Simulation summary

Ca2Ru2Si2C (space group C2/m, No. 12) by DFT-r2SCAN => volume-normalised absorption cross-section of a small spherical particle in water over 400–700 nm 15 μm²/μm³, volume-normalised absorption cross-section of a small spherical particle in water over 700–1350 nm 6.8 μm²/μm³
Zr4NbC4 (space group I4/m) by DFT-r2SCAN => volume-normalised absorption cross-section of a small spherical particle in water over 400–700 nm 15 μm²/μm³, volume-normalised absorption cross-section of a small spherical particle in water over 700–1350 nm 7.3 μm²/μm³
ordered Y2Sn0.25Ge0.75Te (space group R-3m, No. 166) by r2SCAN+rVV10 => volume-normalised absorption cross-section of a small spherical particle in water over 400–700 nm 14 μm²/μm³, volume-normalised absorption cross-section of a small spherical particle in water over 700–1350 nm 5.5 μm²/μm³
Ca2Ag4Ga3Sn (space group P-4m2) by DFT-r2SCAN => volume-normalised absorption cross-section of a small spherical particle in water over 400–700 nm 28 μm²/μm³, volume-normalised absorption cross-section of a small spherical particle in water over 700–1350 nm 3.6 μm²/μm³
Zr6ZnSn2 (space group P-62m) by DFT-r2SCAN => volume-normalised absorption cross-section of a small spherical particle in water over 400–700 nm 16 μm²/μm³, volume-normalised absorption cross-section of a small spherical particle in water over 700–1350 nm 4.6 μm²/μm³
Ca3Pt3In intermetallic (space group Cmcm, No. 63) by DFT-r2SCAN => volume-normalised absorption cross-section of a small spherical particle in water over 400–700 nm 27 μm²/μm³, volume-normalised absorption cross-section of a small spherical particle in water over 700–1350 nm 6.8 μm²/μm³
Sn2BiAs (space group R-3m) by r2SCAN+rVV10 => volume-normalised absorption cross-section of a small spherical particle in water over 400–700 nm 5.9 μm²/μm³, volume-normalised absorption cross-section of a small spherical particle in water over 700–1350 nm 1.4 μm²/μm³
yttrium cobalt aluminum carbide YCo2AlC (space group Cmcm, No. 63) by DFT-r2SCAN => volume-normalised absorption cross-section of a small spherical particle in water over 400–700 nm 16 μm²/μm³, volume-normalised absorption cross-section of a small spherical particle in water over 700–1350 nm 5.7 μm²/μm³
Ag2Zn7 intermetallic (space group Cmcm, No. 63) by DFT-r2SCAN => volume-normalised absorption cross-section of a small spherical particle in water over 400–700 nm 8.2 μm²/μm³, volume-normalised absorption cross-section of a small spherical particle in water over 700–1350 nm 3.8 μm²/μm³
Ba2RhIrZn6 intermetallic (space group R-3m, No. 166) by DFT-r2SCAN => volume-normalised absorption cross-section of a small spherical particle in water over 400–700 nm 19 μm²/μm³, volume-normalised absorption cross-section of a small spherical particle in water over 700–1350 nm 9.8 μm²/μm³
Mg2Hf4Zr intermetallic (space group Cmmm, No. 65) by DFT-r2SCAN => volume-normalised absorption cross-section of a small spherical particle in water over 400–700 nm 16 μm²/μm³, volume-normalised absorption cross-section of a small spherical particle in water over 700–1350 nm 3.9 μm²/μm³
SrAgGaSn2 intermetallic (space group I-4m2, No. 119) by DFT-r2SCAN => volume-normalised absorption cross-section of a small spherical particle in water over 400–700 nm 13 μm²/μm³, volume-normalised absorption cross-section of a small spherical particle in water over 700–1350 nm 5.4 μm²/μm³
Mg3AuIn intermetallic (space group C2/m, No. 12) by DFT-r2SCAN => volume-normalised absorption cross-section of a small spherical particle in water over 400–700 nm 9.7 μm²/μm³, volume-normalised absorption cross-section of a small spherical particle in water over 700–1350 nm 4.2 μm²/μm³
Y2RhPt intermetallic (space group Fm-3m, No. 225) by DFT-r2SCAN => volume-normalised absorption cross-section of a small spherical particle in water over 400–700 nm 28 μm²/μm³, volume-normalised absorption cross-section of a small spherical particle in water over 700–1350 nm 5.7 μm²/μm³
Ti2NbV (space group F-43m) by DFT-r2SCAN => volume-normalised absorption cross-section of a small spherical particle in water over 400–700 nm 12 μm²/μm³, volume-normalised absorption cross-section of a small spherical particle in water over 700–1350 nm 5.4 μm²/μm³
Sc4Ni2RhAu (space group R-3m) by DFT-r2SCAN => volume-normalised absorption cross-section of a small spherical particle in water over 400–700 nm 23 μm²/μm³, volume-normalised absorption cross-section of a small spherical particle in water over 700–1350 nm 7.7 μm²/μm³
ScMg3Ni4 intermetallic (space group P4/mmm, No. 123) by DFT-r2SCAN => volume-normalised absorption cross-section of a small spherical particle in water over 400–700 nm 22 μm²/μm³, volume-normalised absorption cross-section of a small spherical particle in water over 700–1350 nm 5.6 μm²/μm³
strontium nickel boride Sr2Ni5B4 (space group C2/m, No. 12) by DFT-r2SCAN => volume-normalised absorption cross-section of a small spherical particle in water over 400–700 nm 23 μm²/μm³, volume-normalised absorption cross-section of a small spherical particle in water over 700–1350 nm 6.0 μm²/μm³
barium strontium palladium silicide BaSrPdSi3 (space group Fmmm, No. 69) by DFT-r2SCAN => volume-normalised absorption cross-section of a small spherical particle in water over 400–700 nm 14 μm²/μm³, volume-normalised absorption cross-section of a small spherical particle in water over 700–1350 nm 8.1 μm²/μm³
Sr2MgIn3Ga4 intermetallic (space group P-4m2, No. 115) by DFT-r2SCAN => volume-normalised absorption cross-section of a small spherical particle in water over 400–700 nm 11 μm²/μm³, volume-normalised absorption cross-section of a small spherical particle in water over 700–1350 nm 5.4 μm²/μm³
CaLaIn4 intermetallic (space group F-43m, No. 216) by DFT-r2SCAN => volume-normalised absorption cross-section of a small spherical particle in water over 400–700 nm 14 μm²/μm³, volume-normalised absorption cross-section of a small spherical particle in water over 700–1350 nm 4.2 μm²/μm³
BaMgRhAl2 intermetallic (space group P4/mmm, No. 123) by DFT-r2SCAN => volume-normalised absorption cross-section of a small spherical particle in water over 400–700 nm 11 μm²/μm³, volume-normalised absorption cross-section of a small spherical particle in water over 700–1350 nm 4.8 μm²/μm³
NbIr4Al5 intermetallic (space group P4/mmm, No. 123) by DFT-r2SCAN => volume-normalised absorption cross-section of a small spherical particle in water over 400–700 nm 16 μm²/μm³, volume-normalised absorption cross-section of a small spherical particle in water over 700–1350 nm 5.4 μm²/μm³
Ti2Rh6B (space group Fm-3m) by DFT-r2SCAN => volume-normalised absorption cross-section of a small spherical particle in water over 400–700 nm 5.9 μm²/μm³, volume-normalised absorption cross-section of a small spherical particle in water over 700–1350 nm 3.4 μm²/μm³